Computed values

Formula	System	Functional	Remark	d<sub>min</sub>(C–Mo), adsorbate C to surface Mo [Å]	d<sub>min</sub>(H–Mo), adsorbate H to surface Mo [Å]	Maximum C-C bond length within the adsorbate [Å]	r(C–H) within the adsorbate [Å]
chd adsorbed on Mo(110) precovered with 10.7 F per nm²	1.12 nm² cell, chd: 1,3-cyclohexadiene	rev-vdW-DF2	the layer rearranges into a higher form than its reference, and a lower one may exist; the layer has a lower arrangement that the search missed	2.30	1.94	1.53	1.18